Simulation summary

crystal; symmetry; theory; computed band gap [eV]
PtPdSi; P63/mmc; optB88-vdW; 0.00